Calculated properties

[transition-state theory on r2SCAN+rVV10] hydroxylated α-cristobalite SiO2(101) with 4.9 single silanols per nm², reaction O-Hf(NEtMe)3* + N2H4 → O-Hf(NEtMe)2(NHNH2)* + HNEtMe (co-reactant's ligand exchange; following O-H* + Hf(NEtMe)4 → O-Hf(NEtMe)3* + HNEtMe; the grafted Hf is bonded to one O and one OH of the surface), 1.63 nm² surface cell (remark: this method missed its lab check on barriers; a barrierless path may exist; a higher saddle may lie on the way; a lower path may exist): log10 of the reaction rate per free site in s⁻¹ from the gas at 1 Torr and 200 °C = -0.8, log10 of the reaction rate per free site in s⁻¹ from the gas at 1 Torr and 300 °C = -0.6, log10 of the reaction rate per free site in s⁻¹ from the gas at 1 Torr and 400 °C = -0.4, log10 k (s⁻¹) for barrier crossing from the adsorbed state, 100 °C = -2.7, log10 k (s⁻¹) for barrier crossing from the adsorbed state, 200 °C = 0.5, log10 k (s⁻¹) for barrier crossing from the adsorbed state, 300 °C = 2.6
[HSE06 ΔSCF on r2SCAN geometries] amorphous InGaZnO4 (cooled at 270 K/ps), O atom (neighbours Ga at 1.79 Å (which has 4 O), Ga at 1.82 Å (4 O), In at 2.55 Å (4 O); 2.3 Å from the defect) at an O vacancy (charge 0; the missing O was bonded to 2 In and 1 Ga; nearest metals In at 1.0 Å, In at 2.2 Å, Ga at 2.9 Å, Ga at 3.4 Å and Zn at 3.7 Å) (remark: not checked against measurements; a learned potential made the glass; the structure isn't a minimum in HSE06): core-electron binding energy shift ΔCEBE of O 1s from the O mean in the defect-free film = -0.12 eV
[r2SCAN] the 180° domain wall on (010) in polar orthorhombic (Pca21) HfO2, with the tetragonal pattern kept and the polar layers shifted by half a cell, strained across the polar axis by -1.5% along a and 0% along b (remark: not checked against measurements): γDW = 385.1 mJ/m², energy barrier for collective wall migration by one step (O remains in its cation tetrahedron) = 113.4 mJ/m², change of P across the DW, with O remaining inside its cation tetrahedron = 109.4 μC/cm2
[r2SCAN] In-Ga-Zn oxide (amorphous, 1:2:1 metal atomic ratio), Ga atom (neighbours O at 1.79, 1.86, 1.86 and 1.90 Å; nearest metal In at 3.11 Å), undefected host, quenched structure no. 1 (remark: not checked against measurements; a learned potential made the glass): Ga 1s BE shift (initial state only) vs. mean Ga BE of the defect-free film = 0.00 eV
[r2SCAN+rVV10] bare W(110), reaction EtI → C2H4* + I* + H* (in which further bonds part too; EtI = iodoethane), 1.13 nm² cell (remark: a structure isn't fully relaxed): partial charge of the reacting W atom at the transition state from Bader analysis = 0.06 e, partial charge of the reacting C atom at the transition state from Bader analysis = -0.10 e, partial charge of the reacting I atom at the transition state from Bader analysis = -0.30 e
[HSE06 on r2SCAN geometries] In-Ga-Zn oxide (amorphous, 3:1:1 metal atomic ratio), O atom (bonded to 3 In and 1 Zn; 3.33 Å from the defect) at an O vacancy (charge 0; the missing O was bonded to 2 In and 2 Zn; nearest metals In at 1.8 Å, Zn at 2.0 Å, Zn at 2.1 Å, In at 2.4 Å and Zn at 3.2 Å) (remark: such values missed their lab check; a learned potential made the glass): ¹⁷O quadrupolar coupling constant C_Q = 2.30 MHz
[HISS] an O vacancy with added 2 H near the interface of amorphous HfO2 on amorphous InGaZn4O7, 0.2 Å into the amorphous HfO2 from interface 1 (remark: one site in one model; the defect moves or rebonds away from this site; a lower structure may be missing; a nearby site is lower; a lower state of another sort isn't counted; includes a wider rearrangement of the stack; not checked against measurements): energy required to remove 2 H as free atoms, with the charge staying at +2 = 3.99 eV
[HSE06] wurtzite gallium nitride (P63mc), Sb incorporated on the Ga sublattice (Sb_Ga), uncharged: radial distance R of the 3 nearest N atoms from Sb = 2.08 angstrom, stretching force constant between antimony and each of its 3 nearest nitrogen atoms = 11.6 eV/Å², d(Sb–N) for the 4th nearest N atom = 2.69 angstrom, Sb–N stretching force constant for the 4th nearest N atom = 0.2 eV/Å²